Calculated properties

Task: estimate the r²SCAN+U result for BaMo2(P2O7)2 in C2/c.
Answer: calculated band gap 4.2 eV

Q: What does r2SCAN give for O4RuSr in I4_1/a?
A: The calculated band gap is 0.9 eV.